First-principles data

| Compound | Symmetry | Theory | m*_DOS (electrons) [m_e] | Effective density of states at the conduction band edge at 300 K [cm⁻³] | Splitting between the lowest CB and the next like-spin CB [eV] | m_h* [m_e] | Density of states effective mass of holes [m_e] | Effective density of states in the valence band at 300 K [cm⁻³] |
|---|---|---|---|---|---|---|---|---|
| TiMn₃Ca₂Sr₂O₁₂ | Pm | r²SCAN+U | 1.6 | 4.9e+19 | 0.00 | 2.4 | 3.4 | 1.6e+20 |